We ran rev-vdW-DF2 on AlBSb$_{2}$ in Pmma and found that its longest distance from Sb to its first shell of neighbours is 2.244 Å.